First-principles data

| Formula | System | Method | Remark | Mixing energy relative to isostructural SnGeSe2 and SnPbSe2 sheets [meV atom⁻¹] |
|---|---|---|---|---|
| Sn4PbGe3Se8 | sheet | PET-MAD-S 1.6 (machine-learned potential) | doubtful: it relaxed to a cell whose proportions differ from the given one's by over 8% | -0.329 |